Cd2AsH in P4/mmm; DFT (PBEsol); bulk modulus: 70 GPa
ReNi$_{2}$Zn in #47; optB88-vdW; bulk modulus: 210 GPa
B2 PdCu; DFT (PBEsol); bulk modulus: 184 GPa
IrCuAl in P3m1; PET-OMat-S (machine-learned potential); bulk modulus: 169 GPa
PbHgSTe in Pmm2; PET-OMAD-S (machine-learned potential); bulk modulus: 30 GPa
Mg$_{4}$Cd$_{3}$O$_{7}$ in #166; SevenNet-l3i5 (machine-learned potential); bulk modulus: 147 GPa
ZrWC$_{2}$ in #25; PET-MAD-S 1.6 (machine-learned potential); bulk modulus: 258 GPa
trigonal Se in P3221; DFT (PBEsol); bulk modulus: 30 GPa; vs lab value: bulk modulus = 9 GPa
Ga$_{6}$P$_{4}$AsSb in #8; GFN1-xTB (tight binding); bulk modulus: 64 GPa
alpha-elemental tin in #227, under an applied pressure of 3 GPa; DFT (PBE); bulk modulus: 50 GPa; vs lab value: Sn (Fd-3m) at ambient pressure: bulk modulus = 42.5 GPa (semiconducting form)
CaGeS$_{2}$ in #166; SevenNet-0 (machine-learned potential); bulk modulus: 64 GPa
CuCoPtNi in Pmmm; EAM (force field); bulk modulus: 189 GPa
Ta$_{4}$NbCrC$_{4}$ in #12; PET-OMat-S (machine-learned potential); bulk modulus: 243 GPa
Y2Sc3N5 in C2/m; PET-OMat-S (machine-learned potential); bulk modulus: 170 GPa
Ba$_{2}$SrZr$_{3}$O$_{9}$ in #25; rigid-ion Morse (force field) (remark: doubtful); bulk modulus: 181 GPa
Ba$_{2}$GaTaO$_{6}$ in #123; PET-OMAD-S (machine-learned potential); bulk modulus: 153 GPa